Computed values

- U3Co9Ge2B4 (P6/mmm): r²SCAN ΔHf -0.32 eV per atom
- KTaSe3 (Pna2_1): r2SCAN+rVV10 ΔHf -1.09 eV per atom
- PrPt3Si (P4mm): GGA-PBE incompressibility 152 GPa
- PrPd3O4 (Pm-3n): GGA-PBE ΔHf -1.29 eV per atom
- BaTiO3 (P6_3mc): r²SCAN calculated density 5.82 g/cm3, E_hull (compound itself excluded from the hull) 7 meV/atom, E_coh per atom 6.45 eV per atom; vs experiment: BaTiO3 (P4mm): density 5.9 g/cm³
- Ni6Ga2B (Fm-3m): GGA-PBE modulus of rigidity 51 GPa, Young's modulus 139 GPa
- Ba2ThMoO6 (I4/m): r²SCAN maximum local magnetic moment 1.04 Bohr magnetons, saturation magnetization 0.00 T, E(lowest non-FM order) − E(FM) -11 meV per magnetic atom
- AgBaF4 (I4/mcm): r²SCAN incompressibility 56 GPa
- NaNO3 (Pnma): r2SCAN+rVV10 magnetic moment 0.00 μ_B/atom
- RbInSe2 (R-3m): r2SCAN+rVV10 magnetic moment 0.00 μ_B/atom
- KAu2Tl (Fm-3m): GGA-PBE calculated VBM–CBM gap 0.00 eV
- LiCrO4 (Cmcm): r²SCAN calculated VBM–CBM gap 0.51 eV